Simulation summary

## a Ga dangling bond (backed by two Sb and one O) with added H near the interface of Al2O3 on Ga-terminated GaSb(001), 0.0 Å into the GaSb from interface 1, the upper cation-terminated (001) face of GaSb against Al2O3
r2SCAN meta-GGA results
remark: one site in one model; a lower structure may be missing; not checked against measurements
E_bind of H (isolated-atom reference, positive = stable against loss of the atom), same charge 0 with and without the atom: 2.94 eV
energy released on binding a free H atom when E_F lies at the top of the GaSb valence band: 2.81 eV
H removal energy referenced to the free atom at E_F = (E_c + E_v)/2 of GaSb (positive if bound): 2.91 eV
H removal energy referenced to the free atom at E_F = E_v + E_g of GaSb (positive if bound): 2.85 eV

## a Si vacancy with added H near the interface of SiO2 on Si(001) (model 3), 3.4 Å into the Si from interface 1
HSE06 hybrid DFT results
remark: one site in one model; includes a wider rearrangement of the stack; not checked against measurements
E_bind of H (isolated-atom reference, positive = stable against loss of the atom), same charge -1 with and without the atom: 3.05 eV
E_bind of H (isolated-atom reference, positive = stable against loss of the atom), same charge -2 with and without the atom: 2.83 eV
energy gained on binding a free hydrogen atom when the Fermi level lies at the conduction band minimum of silicon: 3.05 eV

## O vacancy with added H near the amorphous Al2O3/amorphous InGaZnO4 interface, 1.2 Å from interface 1 on the amorphous Al2O3 side
HISS results
remark: one site in one model; includes a wider rearrangement of the stack; a lower structure may be missing; the passivant doesn't stay bonded at the defect; not checked against measurements
E_bind of H (isolated-atom reference, positive = stable against loss of the atom), same charge +2 with and without the atom: 1.51 eV
energy gain on capture of a free H atom (positive if bound), Fermi level at the a-InGaZnO4 valence band maximum: 6.48 eV
H binding energy with E_F at midgap of a-InGaZnO4 (free-atom reference, positive = bound): 4.70 eV
binding energy E_b referenced to an isolated H atom, positive for a bound state, for the Fermi level at the conduction band minimum of amorphous InGaZnO4: 2.93 eV

## an O vacancy with added H near the interface of amorphous SiO2 on amorphous InGaZnO4, 6.3 Å into the amorphous InGaZnO4 from interface 2
HISS results
remark: one site in one model; an unsure charge correction; a lower structure may be missing; not checked against measurements
binding energy E_b referenced to an isolated H atom, positive for a bound state, for the Fermi level at the conduction band minimum of amorphous InGaZnO4: 2.62 eV

## As dangling bond (backed by two Ga) with added H near the interface of Al2O3 on As-terminated GaAs(001), 0.7 Å below the upper Al2O3/As-terminated GaAs(001) interface (interface 1), in the GaAs
HSE06 hybrid DFT results
remark: one site in one model; a lower structure may be missing; not checked against measurements
E_bind of H (isolated-atom reference, positive = stable against loss of the atom), same charge 0 with and without the atom: 2.84 eV
energy released on binding a free H atom when E_F lies at the top of the GaAs valence band: 1.79 eV
H removal energy referenced to the free atom at E_F = (E_c + E_v)/2 of GaAs (positive if bound): 2.41 eV
H removal energy referenced to the free atom at E_F = E_v + E_g of GaAs (positive if bound): 2.26 eV

## Ge dangling bond (backed by three Ge) with added H near the interface of GeO2 on Ge(001) (model 2), z = 0.0 Å into Ge, with z = 0 at interface 2
r2SCAN meta-GGA results
remark: one site in one model; a lower structure may be missing; not checked against measurements
E_bind of H (isolated-atom reference, positive = stable against loss of the atom), same charge 0 with and without the atom: 3.02 eV
BE relative to gas-phase atomic H (E_F − E_V = 0 in Ge, positive = favorable binding): 2.86 eV
E_bind (isolated H atom reference, E_F = E_V + E_g/2 of Ge, > 0 if bound): 2.73 eV
energy gained on binding a free hydrogen atom when the Fermi level lies at the conduction band minimum of germanium: 2.60 eV

## N dangling bond (backed by two Ga and one Al) with added H near the interface of SiO2 on the polar faces of Al0.25Ga0.75N, 1.1 Å into the Al0.25Ga0.75N from its (000-1) nitrogen-face interface with SiO2 (interface 2)
r2SCAN meta-GGA results
remark: one site in one model; a lower structure may be missing; not checked against measurements
E_bind of H (isolated-atom reference, positive = stable against loss of the atom), same charge 0 with and without the atom: 4.90 eV
energy released on binding a free H atom when E_F lies at the top of the Al0.25Ga0.75N valence band: 4.90 eV
H removal energy referenced to the free atom at E_F = (E_c + E_v)/2 of Al0.25Ga0.75N (positive if bound): 4.69 eV
H removal energy referenced to the free atom at E_F = E_v + E_g of Al0.25Ga0.75N (positive if bound): 3.24 eV

## tungsten substituting for gallium together with added hydrogen near the amorphous HfO2/amorphous InGa3Zn2O8 interface, 1.5 Å from interface 1 on the amorphous InGa3Zn2O8 side
HSE06 hybrid DFT results
remark: one site in one model; includes a wider rearrangement of the stack; not checked against measurements
E_bind of H (isolated-atom reference, positive = stable against loss of the atom), same charge +3 with and without the atom: 3.23 eV
E_bind of H (isolated-atom reference, positive = stable against loss of the atom), same charge +2 with and without the atom: 2.46 eV
E_bind of H (isolated-atom reference, positive = stable against loss of the atom), same charge +1 with and without the atom: 3.27 eV
E_bind of H (isolated-atom reference, positive = stable against loss of the atom), same charge 0 with and without the atom: 2.80 eV
energy gain on capture of a free H atom (positive if bound), Fermi level at the a-InGa3Zn2O8 valence band maximum: 6.56 eV
H binding energy with E_F at midgap of a-InGa3Zn2O8 (free-atom reference, positive = bound): 5.13 eV

## N dangling bond (backed by two Si) with added H near the interface of SiO2 on Si3N4 (model 2), 0.9 Å from interface 2 on the amorphous Si3N4 side
HSE06 hybrid DFT results
remark: one site in one model; a lower structure may be missing; not checked against measurements
E_bind of H (isolated-atom reference, positive = stable against loss of the atom), same charge 0 with and without the atom: 4.89 eV
energy gain on capture of a free H atom (positive if bound), Fermi level at the a-Si3N4 valence band maximum: 4.89 eV
H binding energy with E_F at midgap of a-Si3N4 (free-atom reference, positive = bound): 3.66 eV
binding energy E_b referenced to an isolated H atom, positive for a bound state, for the Fermi level at the conduction band minimum of amorphous Si3N4: 1.44 eV

## Ge dangling bond (backed by three Si) with added H near the interface of SiO2 on relaxed Si0.75Ge0.25(001), 0.6 Å from interface 2 on the Si0.75Ge0.25 side
HISS results
remark: one site in one model; a lower structure may be missing; the same calculation in HSE06 missed its lab check
E_bind of H (isolated-atom reference, positive = stable against loss of the atom), same charge 0 with and without the atom: 3.36 eV
energy released on binding a free H atom when E_F lies at the top of the Si0.75Ge0.25 valence band: 3.36 eV
H removal energy referenced to the free atom at E_F = (E_c + E_v)/2 of Si0.75Ge0.25 (positive if bound): 3.36 eV
H removal energy referenced to the free atom at E_F = E_v + E_g of Si0.75Ge0.25 (positive if bound): 2.73 eV

## Ga dangling bond (backed by three As) with added H near the interface of HfO2 on GaAs(110), interface 1 (upper (110) face of GaAs under HfO2), 0.9 Å into GaAs
HISS results
remark: one site in one model; a lower structure may be missing; not checked against measurements
E_bind of H (isolated-atom reference, positive = stable against loss of the atom), same charge 0 with and without the atom: 3.19 eV
energy released on binding a free H atom when E_F lies at the top of the GaAs valence band: 1.97 eV
H removal energy referenced to the free atom at E_F = (E_c + E_v)/2 of GaAs (positive if bound): 2.78 eV
H removal energy referenced to the free atom at E_F = E_v + E_g of GaAs (positive if bound): 3.04 eV

## an O vacancy with added H near the interface of amorphous HfO2 on amorphous InGaZn4O7, 1.8 Å into the amorphous HfO2 from interface 1
r2SCAN meta-GGA results
remark: one site in one model; the defect moves or rebonds away from this site; a lower structure may be missing; the passivant doesn't stay bonded at the defect; not checked against measurements
energy gain on capture of a free H atom (positive if bound), Fermi level at the a-InGaZn4O7 valence band maximum: 4.48 eV
H binding energy with E_F at midgap of a-InGaZn4O7 (free-atom reference, positive = bound): 3.82 eV
binding energy E_b referenced to an isolated H atom, positive for a bound state, for the Fermi level at the conduction band minimum of amorphous InGaZn4O7: 3.16 eV